Computed values

According to hybrid DFT (HSE06), TiZrSnSe6 (#146) has a calculated band gap of 0.54 eV.

According to LDA (VWN), Zr2NbMoC3 (R3m) has a density of states within about 0.2 eV of the Fermi level of 0.502 states/eV per atom.

According to PET-OMat-S+D3(BJ) (machine-learned potential), SrPdCl4 (#140) has a formation energy of -1.72 eV/atom.

At the evGW0@r²SCAN level, CoHgC4N4Se3S (#1) (in the CdHgC4N4Se3S lattice) shows a calculated band gap of 3.38 eV.

At the DFT (LDA) level, Sb2Se2Te (#166) shows a calculated band gap of 0.47 eV.

According to hybrid DFT (HSE06), NaAlHfO4 (#82) has a volume of 16.4 Å³/atom.

According to MACE-MPA-0 (machine-learned potential), NbNi3Si4 (R3) has a volume of 12.7 Å³/atom.

At the DFT-PBEsol level, In4S4TeSe (#44) shows a bulk modulus of 17 GPa.

According to DFT (r2SCAN), MgHg2Zn5Te8 (#156) has an electron effective mass of 0.08 m_e.

According to DFT-PBEsol, LaCuAlSi2 (#119) has a resistivity at 300 K of 20.8 μΩ cm.

At the DFT-PBEsol level, Ru2Si (#189) shows a density of states within about 0.2 eV of the Fermi level of 0.751 states/eV per atom.

According to PBEsol+DMFT, Ta2Co (#140) ((110) plane strained biaxially by +2%) has a calculated band gap of 0.00 eV. Experiment gives unstrained Ta2Co (C16, I4/mcm) a band gap of 0 eV (a metal, no gap).